Calculations on the reaction Pt(MeCp)Me3 → Pt(MeCp)Me2* + Me* (dissociative adsorption) on bare Ru(0001) facet (cell cross-section 1.01 nm² parallel to the surface) with rev-vdW-DF2//r²SCAN+rVV10 (remark: r2SCAN+rVV10 missed its lab check on barriers; a barrierless path may exist; a higher saddle may lie on the way; a lower path may exist; the path was followed in a higher electronic state) yield an activation energy from the adsorbed state of 0.81 eV and an E<sub>a</sub>,overall (largest energy increase from any state to a later one) of 0.81 eV.
With DFT-r2SCAN, we obtain for the (0001) surface of SiC in P63mc (6H polytype, 30.2 Å slab, relaxed in the 1×1 cell, cut between atomic planes 1.89 Å apart, with Si outermost on one side and C on the other, on the side cut with C outermost, for the Si atom 0.42 Å below the outermost atom) (remark: may depend on the slab's thickness) an atomic displacement along the outward surface normal from the bulk-truncated position of 0.04 Å, a lateral atomic relaxation from the bulk-truncated position of 0.00 Å, a net Bader charge of 2.80 e, a d<sub>min</sub>(Si-C) of 1.826 Å and an atomic magnetic moment of 0.05 Bohr magnetons.
Calculations on a Ga atom (neighbours O at 1.81, 1.86 and 1.89 Å; nearest metal Ga at 3.00 Å; 1.82 Å from the defect) with the most spin in its sphere at an O vacancy with one H 2.5 Å away (charge 0; as H on metal; the missing O was bonded to 1 In and 3 Ga; the metals nearest to the vacant site are Ga at 1.8 Å, Ga at 2.0 Å, Ga at 2.3 Å, In at 2.6 Å and Ga at 3.2 Å) in a-InGaO (In:Ga = 1:2) with LAK on r²SCAN geometries (remark: not checked against measurements; a learned potential made the glass; the isotropic part lacks core polarization; this form is never the stable one in HSE06) yield an isotropic average Tr(A)/3 of the ⁶⁹Ga hyperfine tensor of 2125 MHz, a ⁶⁹Ga principal HFCC (smallest in magnitude) of 2048 MHz, a ⁶⁹Ga hyperfine principal value (intermediate in magnitude) of 2050 MHz and a principal ⁶⁹Ga HFCC (largest in magnitude) of 2276 MHz.
Calculations on an ordered monolayer of the carboxylic acid C13H26O2 (R-COOH → RCOO* + H*, R = dodecyl, H* on a surface anion) on rutile TiO<sub>2</sub>, clean (110) surface (Γ = 2.61 molecules nm⁻², 1/cell) with r²SCAN+rVV10 on rev-vdW-DF2 geometries (remark: not checked against measurements; sensitive to the slab's thickness) yield a SAM formation energy per molecule vs the unfunctionalized surface and gas-phase precursor (negative if exothermic) of -2.82 eV.
With transition-state theory on HSE06-D3(BJ)//r²SCAN+rVV10 with a ωB97M-V cluster correction, we obtain for the reaction O-Si(OH)(OEt)2* + H2O → O-Si(OH)2(OEt)* + EtOH (co-reactant's ligand exchange; following O-H* + Si(OEt)4 → O-Si(OEt)3* + EtOH and then O-Si(OEt)3* + H2O → O-Si(OH)(OEt)2* + EtOH; the grafted Si is bonded to one O of the surface) on α-cristobalite SiO<sub>2</sub>(101) surface with 4.9 single silanol groups/nm² (calculated in a cell of 1.63 square nanometers) (remark: r2SCAN+rVV10 missed its lab check on barriers; a higher saddle may lie on the way) a decadic logarithm of the rate of passage over the barrier (s⁻¹ per empty site) starting from gas at 1 Torr and 100 °C of -7.5, a decadic logarithm of the rate of passage over the barrier (s⁻¹ per empty site) starting from gas at 1 Torr and 200 °C of -5.7, a decadic logarithm of the rate of passage over the barrier (s⁻¹ per empty site) starting from gas at 1 Torr and 300 °C of -4.6, a decadic logarithm of the rate of passage over the barrier (s⁻¹ per empty site) starting from gas at 1 Torr and 400 °C of -3.7, a common logarithm of the rate coefficient in s⁻¹ for reaction from the adsorbed state at T = 100 °C of -5.6 and a common logarithm of the rate coefficient in s⁻¹ for reaction from the adsorbed state at T = 200 °C of -2.0.
With r²SCAN + harmonic transition-state theory, we obtain for a regular Si-O bond near the interface of SiO2 on the polar faces of Al0.25Ga0.75N (1.6 Å into the amorphous SiO2 from interface 1, the metal face, (0001), of Al0.25Ga0.75N against SiO2, total charge 0, reaction: Si-O + HF → Si-F + H-O) (remark: one path at one site in one model; may include a change elsewhere in the stack; only H's modes are counted, with one too many at the saddle; no tunnelling; not checked against measurements) a deuterium kinetic isotope effect (k<sub>H</sub>/k<sub>D</sub>) on the forward rate constant at 125 °C of 0.6, a deuterium kinetic isotope effect (k<sub>H</sub>/k<sub>D</sub>) on the forward rate constant at 400 °C of 0.8, a hydrogen-to-deuterium isotope effect on the backward reaction rate at 125 °C of 1.4 and a hydrogen-to-deuterium isotope effect on the backward reaction rate at 400 °C of 1.2.
With harmonic transition-state theory on RPBE//rev-vdW-DF2, we obtain for the reaction SiH3Cl* → SiH3* + Cl* on Si-terminated MnP-type RhSi(011) (axes b < a < c) precovered with 4.4 PF3 per nm² (1.58 nm² of surface per periodic cell) a 300 °C reverse rate constant per site at unit coverages, log10(k/s⁻¹) of -3.2 and a log10(reaction probability per collision from the gas) at 300 °C, site blocking by the layer ignored of -26.6.
With harmonic transition-state theory on optB88-vdW//rev-vdW-DF2, we obtain for the reaction Co(CH3CH(CH2)NC(CH3)NCH(CH3)CH3)* → Co* + CH3CH(CH2)NC(CH3)NCH(CH3)CH3* on Co/Si-terminated CoSi(100) precovered with 15.4 Si per nm² (1.56 nm² of surface per periodic cell) (remark: the same calculation in rev-vdW-DF2 missed its lab check on clean surfaces' barriers; the surface itself rearranges; the layer rearranges into a higher form than its reference, and a lower one may exist; the layer is metastable) a log10(k<sub>f</sub>/s⁻¹) at 200 °C of 0.4, a log10(k<sub>f</sub>/s⁻¹) at 300 °C of 2.6 and a log10(k<sub>f</sub>/s⁻¹) at 400 °C of 4.1.
Calculations on gaseous AlH2(AsH3) (name: (arsine)dihydridoaluminium) with binary-encounter-Bethe (BEB) theory on Hartree-Fock orbitals with an ωB97M-V threshold (remark: this method missed its lab check) yield a maximum total EI cross section of 9.89 Å².
Calculations on an adatom of N on free-standing monolayer MoSi2N4 with r²SCAN+rVV10 (remark: not checked against measurements) yield a binding energy of the free neutral atom to the sheet (positive if bound) of 0.11 eV.
Calculations on an O atom (bonded to 3 Ga; 3.71 Å from the defect) at an O vacancy holding one H (charge +1; as H on metal; the missing O was bonded to 3 Ga; nearest metals Ga at 1.6 Å, Ga at 2.7 Å, Ga at 3.2 Å, Ga at 3.4 Å and Zn at 3.4 Å) in a-GaZnO (Ga:Zn = 2:1) with LAK on r²SCAN geometries (remark: such values missed their lab check; a learned potential made the glass) yield a ¹⁷O NMR quadrupolar coupling parameter C_Q of 5.56 MHz.
Calculations on B3-type GaN with cation-site occupancies of 8.33% Sr and 8.33% Ge (no applied stress, one SQS realization with cell contents Ga<sub>40</sub>Sr<sub>4</sub>Ge<sub>4</sub>N<sub>48</sub>) with DFT-r2SCAN (remark: not checked against measurements) yield a total energy difference with respect to the wurtzite phase of 3.4 meV per formula unit.
With r²SCAN+rVV10, we obtain for an unsupported (100)-oriented slab of 6 cation layers from the P42/mnm body-centred tetragonal polymorph of ZnO (orientation referred to a 5.5 Å × 5.5 Å × 3.3 Å cell, 2×1 periodic cell, after adsorption of 2 HF per 36 Å² on each face) (remark: not checked against measurements) a cation sublattice layer spacing L1–L2 (L1 at the surface, both faces averaged) of 2.785 Å, a cation sublattice layer spacing L2–L3 (L1 at the surface, both faces averaged) of 2.749 Å and a cation sublattice layer spacing L3–L4 (L1 at the surface, both faces averaged) of 2.746 Å.
With RPBE at r²SCAN's lattice, we obtain for the Ga–B complex (Ga<sub>i</sub>–B<sub>Ga</sub>) in wurtzite GaN in P6<sub>3</sub>mc, no. 186 (charge 0, Cs symmetry, local vibrational mode: the highest of 4, mainly a stretch of N-B) a harmonic wavenumber of 1531 cm^-1.
Calculations on an In atom (bonded to 5 O; 3.23 Å from the defect) at an O vacancy (charge 0; the missing O was bonded to 1 In and 2 Zn; nearest metals Zn at 1.7 Å, Zn at 1.8 Å, In at 1.8 Å, In at 3.2 Å and Ga at 3.5 Å) in amorphous In-Ga-Zn oxide (In:Ga:Zn = 3:1:2) with DFT-r2SCAN (remark: not checked against measurements; a learned potential made the glass; with the core hole its sign may differ) yield an initial-state chemical shift of the In 1s binding energy from its mean in the defect-free film of 0.46 eV and an initial-state In 1s core-level binding energy shift relative to the same atom in the defect-free structure of 0.06 eV.
Calculations on V_Ga near the interface of Al<sub>2</sub>SiO<sub>5</sub> with the (0001) face of GaN (1.5 Å into the GaN from interface 2, the N face, (000-1), of GaN against Al2SiO5, at a site bonded to 4 N, Fermi level at the VBM of GaN, against α-Ga) with DFT-HSE06 (remark: one site in one model; not converged with the cell's size; a hybrid's energy for a metal is a doubtful reference; not checked against measurements) yield a defect formation energy E<sub>f</sub> for q = -3 of 13.60 eV.
Calculations on the Nb–N complex (Nb<sub>Zr</sub>–N<sub>O</sub>) in monoclinic ZrO<sub>2</sub> (charge -1, spin 1/2, on the O site with 4 Zr at a mean 2.21 Å, about C1 symmetry, nucleus: Zr with 6 O at 2.07 to 2.31 Å and 1 N at 2.19 Å, 3.34 Å from the atom with the most spin) with r²SCAN on HSE06 geometries (remark: hardly checked against measurements for such a metal; the isotropic part lacks core polarization; in a test radical the isotropic part was over 25% off the all-electron value) yield an axial hyperfine parameter b of ⁹¹Zr (defined by A∥ = a + 2b) of -0.91 MHz.
Calculations on the reaction AsH3(g) → AsH2* + H* (dissociative adsorption; AsH2 goes to the As atom and H to the Si atom) at the two atoms of one dimer (bare Si and bare As) on 2×1-reconstructed clean Si(001) (cell cross-section 2.36 nm² parallel to the surface) with r²SCAN+rVV10 yield an As-As internuclear distance across the new bond in the optimized product structure of 2.44 Å and a H-Si bond length of the newly formed bond in the product of 1.49 Å.
With DFT-HSE06, we obtain for Zr on Hf's site next to Zr on Hf's site in HfO2 in Pca21 (charge -1, spin 1/2, about C1 symmetry, nucleus: Zr with 7 O at 2.08 to 2.40 Å, part of the defect, 3.23 Å from the atom with the most spin) (remark: the electron may be partly the host's own) a net spin within the atom's Voronoi cell of 0.288 electrons, an integrated s spin density inside the atomic PAW sphere of 0.021 electrons, a d contribution to the site's PAW-sphere spin magnetisation of 0.212 electrons and a f-orbital spin population in the atom's PAW sphere of 0.001 electrons.
Calculations on AlI<sub>3</sub> adsorbed on Al-terminated θ-CuAl<sub>2</sub>(001) precovered with 2.2 dmap per nm² (1.83 nm² cell, dmap: 1-dimethylamino-2-propoxide) with RPBE//rev-vdW-DF2 (remark: the same calculation in rev-vdW-DF2 missed its lab check on clean surfaces; the surface itself rearranges) yield a binding energy to the surface (negative if bound) of -0.22 eV.
With LAK on r²SCAN geometries, we obtain for a Zn atom (bonded to 3 O; 3.62 Å from the defect) at an O vacancy holding one H (charge +1; as H on metal; the missing O was bonded to 2 Ga and 1 Zn; nearest metals Ga at 1.7 Å, Zn at 2.1 Å, Ga at 2.4 Å, Zn at 3.5 Å and Zn at 3.6 Å) in amorphous In-Ga-Zn oxide (In:Ga:Zn = 1:1:2) (remark: such values missed their lab check; a learned potential made the glass) a C_Q (e²qQ/h) of ⁶⁷Zn of 54.5 MHz.
Calculations on the reaction AsH3(g) + CH3* → AsH2* + CH4(g) (exchange with a surface group; the molecule's H atom bonds to the surface group's C atom, and the rest of the molecule stays on the surface) at a surface Ga atom on otherwise clean GaP(001)-2×4 with mixed dimers (a neighbouring P bears H, 2.36 nm² cell) with ωB97M-V//r²SCAN+rVV10 (remark: not checked against measurements) yield an adsorption energy before reaction, E(adsorbed) − E(separated) of -0.54 eV, an E(separated products) − E(separated reactants) of -0.62 eV, a reaction energy from separated reactants to adsorbed products, before desorption of -0.77 eV and an energy cost of desorbing the gaseous product from the surface of 0.15 eV.
Calculations on gaseous Nb(tBu)F4 (name: (tert-butyl)tetrafluoroniobium) with binary-encounter-Bethe (BEB) theory on G0W0 levels//ωB97X-D3(BJ) (remark: not checked against measurements) yield a maximum total EI cross section of 19.6 Å² and an electron energy at the ionization cross section maximum of 92 eV.
With DFT-r2SCAN, we obtain for an O atom (bonded to 1 Ga and 2 Zn; 3.26 Å from the defect) at an O vacancy with one H 2.5 Å away (charge -1; as H on metal; the missing O was bonded to 1 Ga and 3 Zn; the metals nearest to the vacant site are Ga at 1.6 Å, Zn at 1.6 Å, Zn at 1.7 Å, Zn at 2.5 Å and Ga at 3.2 Å) in a-GaZnO (Ga:Zn = 1:5) (remark: not checked against measurements; a learned potential made the glass; metals trap two of the electrons, and in HSE06 such forms are almost never as stable as charge +1; without the cell's charged background, about 0.2 eV higher per unit of positive charge; with the core hole its sign may differ) an initial-state chemical shift of the O 1s binding energy from its mean in the defect-free film of 0.01 eV and an initial-state O 1s core-level binding energy shift relative to the same atom in the defect-free structure of 0.08 eV.